[PBE] empressite (AgTe), -2.4% equibiaxial strain in (001): longest Te–neighbour distance in the first coordination sphere = 3.361 Å, strain perpendicular to the (001) plane = 3.188 %
[PBEsol] Pd2AuNiGe2 (P-6m2), in the Pd2CoNiGe2 lattice: mean density of states in a window of roughly ±0.2 eV centred on E_F = 0.394 states/eV per atom